First-principles data

SrCa3Zn2 (P4mm), (110) surface, 10.5 Å film / DFT-HSE06 / work function 2.91 eV